PBEsol predicts that Zn2BeSSe2 (space group Imm2) has a formation energy from the elements of -0.7 eV atom⁻¹.
HSE06 gives ordered AlAs0.5Sb0.5 (space group Amm2) (remark: doubtful: it includes the strain energy of another functional's geometry) a formation energy from the elements of 0.0 eV atom⁻¹.
SCAN predicts that Sn5CdS6 (space group C2/m) (remark: doubtful: it includes the strain energy of another functional's geometry) has a formation energy from the elements of -0.4 eV atom⁻¹.
HSE06 predicts that CuNiHfMg (space group F-43m) (remark: doubtful: it includes the strain energy of another functional's geometry) has a formation energy from the elements of -0.2 eV atom⁻¹.
r2SCAN+D3(BJ)-ATM predicts that CaP4 (space group P21/c) has a formation energy from the elements of -0.6 eV atom⁻¹.
HSE06 predicts that Sc8C2BiPb3 (space group Amm2) has a formation energy from the elements of -0.8 eV atom⁻¹.
r2SCAN+D4 gives Ga2SiO5 (space group Cmcm) (remark: doubtful: it includes the strain energy of another functional's geometry) a formation energy from the elements of -2.4 eV atom⁻¹.
LDA predicts that SnGe4S2Se3 (space group R3m) (remark: doubtful: it includes the strain energy of another functional's geometry) has a formation energy from the elements of -0.3 eV atom⁻¹.
PET-MAD-S 1.6 (machine-learned potential) gives CsNa2H2F (space group Immm) (remark: doubtful: it relaxed to a cell whose proportions differ from the given one's by over 8%) a formation energy from the elements of -1.1 eV atom⁻¹.
PBEsol gives Nb6Mo5Rh (space group Immm) a formation energy from the elements of -0.2 eV atom⁻¹.
revTPSS gives Cd2OSe (space group I-42d) (remark: doubtful: it includes the strain energy of another functional's geometry) a formation energy from the elements of -0.7 eV atom⁻¹.
r2SCAN gives Cs4PtO4 (space group C2/m) a formation energy from the elements of -1.2 eV atom⁻¹.
PBEsol gives ZrTaCo2Ni2 (space group Imm2) a formation energy from the elements of -0.3 eV atom⁻¹.
r2SCAN+SOC predicts that AlRh2Mg (space group P4/mmm) has a formation energy from the elements of -0.9 eV atom⁻¹.
rVV10 gives ordered Mo0.75W0.25SeS (space group Cm) a formation energy from the elements of -0.8 eV atom⁻¹.
HSE06 gives Cd5ZnS5Se (space group P2) a formation energy from the elements of -0.8 eV atom⁻¹.
LDA gives AlPtBa2 (space group R3m) (remark: doubtful: it includes the strain energy of another functional's geometry) a formation energy from the elements of -0.6 eV atom⁻¹.
PET-MAD-S 1.6 (machine-learned potential) gives RaSr2S3 (space group P-3m1) a formation energy from the elements of -2.4 eV atom⁻¹.
rev-vdW-DF2 gives a sheet of V3S2 (space group I4/mmm) (1 layer) (remark: doubtful: it includes the strain energy of another functional's geometry) a formation energy from the elements of -0.8 eV atom⁻¹.
r2SCAN predicts that ordered HfAs0.5P0.5 (space group R-3m) (remark: doubtful: it includes the strain energy of another functional's geometry) has a formation energy from the elements of -1.3 eV atom⁻¹.
PBEsol gives LiRbCsSb (space group P21/m) a formation energy from the elements of -0.5 eV atom⁻¹.
MS-B86bl gives Zr2WTiTe8 (space group C2/m) (remark: doubtful: it includes the strain energy of another functional's geometry) a formation energy from the elements of -0.6 eV atom⁻¹.
rMS-RPBEl predicts that CuSc6Te2 (space group P-62m) has a formation energy from the elements of -0.7 eV atom⁻¹.
r2SCAN+SOC predicts that AuLaGe (space group P-6m2) (remark: doubtful: it includes the strain energy of another functional's geometry) has a formation energy from the elements of -1.0 eV atom⁻¹.